Simulation summary

CrB-type scandium monosilicide in Cmcm, orthorhombic by DFT (PBEsol) → enthalpy of formation -0.91 eV per atom
rhombohedral SnZnSe₂ in R3m, rhombohedral, 2D sheet, layer count 1 by r2SCAN+D3(BJ) (remark: doubtful: it includes the strain energy of another functional's geometry) → enthalpy of formation -0.42 eV per atom
CaCu5-type SrCu₅ by DFT (PBEsol) → enthalpy of formation -0.04 eV per atom
monoclinic ordered H₂Mg₀.₅Zn₀.₅O₂ in C2/m, monoclinic by DFT (r2SCAN) (remark: doubtful: it includes the strain energy of another functional's geometry) → enthalpy of formation -1.58 eV per atom
monoclinic Hf₂Al₃NbC₆ in C2, monoclinic by BLYP (remark: doubtful: it includes the strain energy of another functional's geometry) → enthalpy of formation -0.19 eV per atom
monoclinic Mn₂BiSbSe₄I₂ in Cm, monoclinic by DFT (PBEsol) → enthalpy of formation -0.40 eV per atom
K3SbSe4 in R3c by DFT (PBEsol) → enthalpy of formation -0.83 eV per atom
inverse perovskite La₃InN by r2SCAN+rVV10 → enthalpy of formation -1.10 eV per atom
monoclinic YSc₂AlN₄ in Cm, monoclinic by revPBE (remark: doubtful: it includes the strain energy of another functional's geometry) → enthalpy of formation -1.61 eV per atom
Bi₃Sb₃Se₅S₄, 2D sheet by PBEsol+D3(BJ) (remark: doubtful: it includes the strain energy of another functional's geometry) → enthalpy of formation -0.24 eV per atom
monoclinic ordered MgS₀.₂₅Se₀.₂₅Te₀.₅ in Pm, monoclinic by PET-OMat-S (machine-learned potential) → enthalpy of formation -1.09 eV per atom
InGa3N4 in Cm by DFT (LDA) (remark: doubtful: it includes the strain energy of another functional's geometry) → enthalpy of formation -0.55 eV per atom
triclinic ordered Mg₀.₅Zn₀.₂₅Cd₀.₂₅Cl₂ in P-1, triclinic by optB86b-vdW (remark: doubtful: it includes the strain energy of another functional's geometry) → enthalpy of formation -1.67 eV per atom
orthorhombic LaSn₄ in Cmcm, orthorhombic by DFT (PBEsol) → enthalpy of formation -0.51 eV per atom
monoclinic bismuth antimonide in P2₁/m, monoclinic by PET-OMat-S (machine-learned potential) → enthalpy of formation 0.01 eV per atom
cubic ordered Al₀.₂₅Ga₀.₇₅As in Pm-3m, cubic by DFT (PBE) → enthalpy of formation -0.06 eV per atom